Simulation summary

short-circuited CoSi<sub>2</sub>(001)/Hf<sub>0.5</sub>Zr<sub>0.5</sub>O<sub>2</sub>(001)/CoSi<sub>2</sub>(001) capacitor with a ferroelectric Pca2_1 film and Si-terminated electrodes, 6 cation planes thick, ordered alloy, fluorite-type CoSi2 strained to fit the film, abrupt single-domain model, polarization counted from cubic fluorite, at the interface that the polarization points away from by r2SCAN+rVV10 (remark: not checked against measurements; the electrode is strained by up to 5.1%) => density of atomic contacts across the interface between film-side Hf and electrode-side Si 11.4 per nm², smallest interatomic separation between film-side Hf and electrode-side Si 3.21 Å, average length of interfacial contacts between Hf atoms of the film and Si atoms of the electrode 3.32 Å